Simulation summary

formula & symmetry & functional & volume [Å³/atom] \\
\hline
Mo2SSe3 & Imm2 & PET-OMAD-S+D3(BJ) (machine-learned potential) & 18.1 \\
MgZn2Se3 & P3m1 & MACE-MPA-0 (machine-learned potential) & 24.9 \\
Er4PrCo6Sn11 & Cmmm & DFT (PBE) & 20.9 \\
Ti6Co3Al7 & Pmm2 & MACE-MPA-0 (machine-learned potential) & 14.7 \\